First-principles data

r²SCAN predicts that phi-Mn3Al10 (element: Al) has a Vzz(Al) of -4.03 10²¹ V/m², an asymmetry parameter of the electric field gradient at the aluminum site of 0.00, a CQ(²⁷Al) of 14.28 MHz and a highest zero-field quadrupole transition frequency of aluminum-27 of 4.28 MHz.